Simulation summary

IrCo6Pt (space group Pmmm), Au substituting for Co (site 3 of 3), 1 in 24
functional: r2SCAN
density of states N(E) averaged over approximately EF ± 0.4 eV: 0.909 states/eV per atom
spin polarization around the Fermi energy: -62.22 %
net spin magnetic moment per cell: 49.34 Bohr magnetons
largest on-site spin moment: 2.106 Bohr magnetons

beta-LiPb (space group Pm-3m)
functional: HSE06
density of states N(E) averaged over approximately EF ± 0.4 eV: 0.314 states/eV per atom